DFT results

* AsGa$_2$In$_2$Sb$_3$ [Pmm2]: GGA-PBEsol (remark: without LO-TO splitting) top zone-centre optical mode 219 cm⁻¹